DFT results

PbCa4Te5 [No. 139] by GGA-PBEsol -> heat of formation -1.40 eV per atom
AuPdSrSi2 [No. 119] by r2SCAN+rVV10 (remark: doubtful: it includes the strain energy of another functional's geometry) -> heat of formation -0.65 eV per atom
ScZr2Fe [Pnma] by GGA-PBEsol -> heat of formation -0.12 eV per atom
HfTiSn [P-62m] by HSE (remark: doubtful: it includes the strain energy of another functional's geometry) -> heat of formation -0.40 eV per atom